Computed values

r²SCAN run on H at an interstitial site in amorphous In-Sn-Zn oxide (In:Sn:Zn = 4:1:1 at. ratio) (remark: a learned potential made the glass; not checked against measurements; some of its traps are shallow in r2SCAN, and may ionise in a larger cell) finished: site-to-site spread (1σ) in the energy of an OH group next to two trapped electrons, referenced to the hydride, for charge state -1 = 0.54 eV